Calculated properties

At the scalar-relativistic r2SCAN level, a neutral C atom interacting with a neutral Y atom in vacuum (lowest of the calculated electronic states) shows an ε_HOMO(R = 0.9 Å) of -2.90 eV, an ε_HOMO(R = 1 Å) of -2.89 eV, an ε_HOMO(R = 1.1 Å) of -2.58 eV, an ε_HOMO(R = 1.2 Å) of -3.05 eV, an ε_HOMO(R = 1.3 Å) of -3.28 eV and an ε_HOMO(R = 1.4 Å) of -3.37 eV.
According to scalar-relativistic r2SCAN, a neutral Ne atom interacting with a neutral Bi atom in vacuum (lowest of the calculated electronic states) has an ε_HOMO(R = 2 Å) of -3.82 eV, an ε_HOMO(R = 2.2 Å) of -4.31 eV, an ε_HOMO(R = 2.4 Å) of -4.71 eV, an ε_HOMO(R = 2.6 Å) of -5.01 eV, an ε_HOMO(R = 2.8 Å) of -5.21 eV and an ε_HOMO(R = 3 Å) of -5.35 eV.
At the scalar-relativistic r2SCAN level, an isolated pair of neutral C and Cr atoms (lowest electronic state found) shows an ε_HOMO(R = 0.8 Å) of -3.35 eV, an ε_HOMO(R = 0.9 Å) of -2.99 eV, an ε_HOMO(R = 1 Å) of -2.67 eV, an ε_HOMO(R = 1.1 Å) of -2.74 eV, an ε_HOMO(R = 1.2 Å) of -3.34 eV and an ε_HOMO(R = 1.3 Å) of -3.40 eV.
According to scalar-relativistic r2SCAN, a neutral Ne atom interacting with a neutral Hg atom in vacuum (lowest of the calculated electronic states) has an ε_HOMO(R = 0.6 Å) of -5.39 eV, an ε_HOMO(R = 0.7 Å) of -4.82 eV, an ε_HOMO(R = 0.8 Å) of -4.06 eV, an ε_HOMO(R = 0.9 Å) of -3.63 eV, an ε_HOMO(R = 1 Å) of -3.35 eV and an ε_HOMO(R = 1.1 Å) of -2.91 eV.
According to scalar-relativistic r2SCAN, an isolated pair of neutral Te and Ta atoms (lowest electronic state found) has an ε_HOMO(R = 0.9 Å) of -4.41 eV, an ε_HOMO(R = 1 Å) of -4.48 eV, an ε_HOMO(R = 1.1 Å) of -4.59 eV, an ε_HOMO(R = 1.2 Å) of -4.52 eV, an ε_HOMO(R = 1.3 Å) of -4.27 eV and an ε_HOMO(R = 1.4 Å) of -3.83 eV.
According to scalar-relativistic r2SCAN, a neutral Ag atom interacting with a neutral Sn atom in vacuum (lowest of the calculated electronic states) has an ε_HOMO(R = 0.8 Å) of -5.38 eV, an ε_HOMO(R = 0.9 Å) of -6.62 eV, an ε_HOMO(R = 1 Å) of -6.32 eV, an ε_HOMO(R = 1.1 Å) of -5.23 eV, an ε_HOMO(R = 1.2 Å) of -4.82 eV and an ε_HOMO(R = 1.3 Å) of -5.26 eV.
According to scalar-relativistic r2SCAN, a neutral O atom interacting with a neutral In atom in vacuum (lowest of the calculated electronic states) has an ε_HOMO(R = 1.8 Å) of -6.47 eV.
At the scalar-relativistic r2SCAN level, a neutral Zn atom interacting with a neutral Rh atom in vacuum (lowest of the calculated electronic states) shows an ε_HOMO(R = 0.3 Å) of -4.75 eV, an ε_HOMO(R = 0.35 Å) of -4.65 eV, an ε_HOMO(R = 0.4 Å) of -5.76 eV, an ε_HOMO(R = 0.45 Å) of -4.88 eV, an ε_HOMO(R = 0.5 Å) of -4.70 eV and an ε_HOMO(R = 0.6 Å) of -4.70 eV.
According to scalar-relativistic r2SCAN, a neutral N atom interacting with a neutral Co atom in vacuum (lowest of the calculated electronic states) has an ε_HOMO(R = 0.9 Å) of -3.74 eV, an ε_HOMO(R = 1 Å) of -3.90 eV, an ε_HOMO(R = 1.1 Å) of -4.14 eV, an ε_HOMO(R = 1.2 Å) of -4.41 eV, an ε_HOMO(R = 1.3 Å) of -4.68 eV and an ε_HOMO(R = 1.4 Å) of -5.49 eV.
According to scalar-relativistic r2SCAN, a neutral Zr atom interacting with a neutral Sb atom in vacuum (lowest of the calculated electronic states) has an ε_HOMO(R = 2.4 Å) of -4.46 eV.
At the scalar-relativistic r2SCAN level, a neutral Ga atom interacting with a neutral Rb atom in vacuum (lowest of the calculated electronic states) shows an ε_HOMO(R = 0.25 Å) of -3.77 eV, an ε_HOMO(R = 0.3 Å) of -3.44 eV, an ε_HOMO(R = 0.35 Å) of -4.23 eV, an ε_HOMO(R = 0.4 Å) of -6.09 eV, an ε_HOMO(R = 0.45 Å) of -3.97 eV and an ε_HOMO(R = 0.5 Å) of -3.09 eV.
At the scalar-relativistic r2SCAN level, an isolated pair of neutral Rb and Pd atoms (lowest electronic state found) shows an ε_HOMO(R = 0.7 Å) of -2.21 eV, an ε_HOMO(R = 0.8 Å) of -2.35 eV, an ε_HOMO(R = 0.9 Å) of -2.62 eV, an ε_HOMO(R = 1 Å) of -2.82 eV, an ε_HOMO(R = 1.1 Å) of -2.97 eV and an ε_HOMO(R = 1.2 Å) of -3.03 eV.
According to scalar-relativistic r2SCAN, an isolated pair of neutral O and Re atoms (lowest electronic state found) has an ε_HOMO(R = 1.1 Å) of -4.62 eV, an ε_HOMO(R = 1.2 Å) of -4.87 eV, an ε_HOMO(R = 1.3 Å) of -5.01 eV, an ε_HOMO(R = 1.4 Å) of -5.10 eV and an ε_HOMO(R = 1.5 Å) of -5.21 eV.
At the scalar-relativistic r2SCAN level, a neutral Li atom interacting with a neutral Zn atom in vacuum (lowest of the calculated electronic states) shows an ε_HOMO(R = 0.07 Å) of -5.98 eV, an ε_HOMO(R = 0.1 Å) of -5.92 eV, an ε_HOMO(R = 0.125 Å) of -5.86 eV, an ε_HOMO(R = 0.15 Å) of -5.79 eV, an ε_HOMO(R = 0.2 Å) of -5.63 eV and an ε_HOMO(R = 0.25 Å) of -5.52 eV.
At the scalar-relativistic r2SCAN level, a neutral C atom interacting with a neutral Ca atom in vacuum (lowest of the calculated electronic states) shows an ε_HOMO(R = 0.8 Å) of -4.88 eV, an ε_HOMO(R = 0.9 Å) of -4.94 eV, an ε_HOMO(R = 1 Å) of -4.91 eV, an ε_HOMO(R = 1.1 Å) of -4.72 eV, an ε_HOMO(R = 1.2 Å) of -4.38 eV and an ε_HOMO(R = 1.3 Å) of -4.00 eV.
According to scalar-relativistic r2SCAN, an isolated pair of neutral As and Zr atoms (lowest electronic state found) has an ε_HOMO(R = 2.2 Å) of -4.51 eV.
According to scalar-relativistic r2SCAN, an isolated pair of neutral P and Re atoms (lowest electronic state found) has an ε_HOMO(R = 0.6 Å) of -4.57 eV, an ε_HOMO(R = 0.7 Å) of -4.39 eV, an ε_HOMO(R = 0.8 Å) of -4.24 eV, an ε_HOMO(R = 0.9 Å) of -4.51 eV, an ε_HOMO(R = 1 Å) of -4.57 eV and an ε_HOMO(R = 1.1 Å) of -4.53 eV.
At the scalar-relativistic r2SCAN level, a neutral Co atom interacting with a neutral As atom in vacuum (lowest of the calculated electronic states) shows an ε_HOMO(R = 1.2 Å) of -4.18 eV, an ε_HOMO(R = 1.3 Å) of -4.64 eV, an ε_HOMO(R = 1.4 Å) of -4.80 eV, an ε_HOMO(R = 1.5 Å) of -4.67 eV, an ε_HOMO(R = 1.6 Å) of -4.86 eV and an ε_HOMO(R = 1.8 Å) of -4.90 eV.
According to scalar-relativistic r2SCAN, a neutral Ar atom interacting with a neutral Tl atom in vacuum (lowest of the calculated electronic states) has an ε_HOMO(R = 2.2 Å) of -2.59 eV, an ε_HOMO(R = 2.4 Å) of -2.65 eV, an ε_HOMO(R = 2.6 Å) of -2.70 eV, an ε_HOMO(R = 2.8 Å) of -2.75 eV, an ε_HOMO(R = 3 Å) of -2.79 eV and an ε_HOMO(R = 3.25 Å) of -2.83 eV.
According to scalar-relativistic r2SCAN, an isolated pair of neutral Br and Pb atoms (lowest electronic state found) has an ε_HOMO(R = 0.8 Å) of -2.50 eV, an ε_HOMO(R = 0.9 Å) of -2.38 eV, an ε_HOMO(R = 1 Å) of -2.41 eV, an ε_HOMO(R = 1.1 Å) of -2.51 eV, an ε_HOMO(R = 1.2 Å) of -2.63 eV and an ε_HOMO(R = 1.3 Å) of -2.73 eV.
According to scalar-relativistic r2SCAN, an isolated pair of neutral Ar and K atoms (lowest electronic state found) has an ε_HOMO(R = 2.8 Å) of -2.39 eV, an ε_HOMO(R = 3 Å) of -2.41 eV, an ε_HOMO(R = 3.25 Å) of -2.45 eV and an ε_HOMO(R = 3.5 Å) of -2.48 eV.
At the scalar-relativistic r2SCAN level, a neutral Tc atom interacting with a neutral Cs atom in vacuum (lowest of the calculated electronic states) shows an ε_HOMO(R = 1.4 Å) of -4.27 eV, an ε_HOMO(R = 1.5 Å) of -4.11 eV, an ε_HOMO(R = 1.6 Å) of -3.90 eV, an ε_HOMO(R = 1.8 Å) of -3.97 eV, an ε_HOMO(R = 2 Å) of -3.65 eV and an ε_HOMO(R = 2.2 Å) of -3.01 eV.
At the scalar-relativistic r2SCAN level, a neutral Ni atom interacting with a neutral Y atom in vacuum (lowest of the calculated electronic states) shows an ε_HOMO(R = 0.6 Å) of -3.24 eV, an ε_HOMO(R = 0.7 Å) of -2.89 eV, an ε_HOMO(R = 0.8 Å) of -2.78 eV, an ε_HOMO(R = 0.9 Å) of -2.82 eV, an ε_HOMO(R = 1 Å) of -2.90 eV and an ε_HOMO(R = 1.1 Å) of -2.97 eV.
At the scalar-relativistic r2SCAN level, a neutral Ti atom interacting with a neutral Lu atom in vacuum (lowest of the calculated electronic states) shows an ε_HOMO(R = 1.3 Å) of -2.61 eV, an ε_HOMO(R = 1.4 Å) of -2.52 eV, an ε_HOMO(R = 1.5 Å) of -2.59 eV, an ε_HOMO(R = 1.6 Å) of -2.57 eV, an ε_HOMO(R = 1.8 Å) of -3.19 eV and an ε_HOMO(R = 2 Å) of -2.85 eV.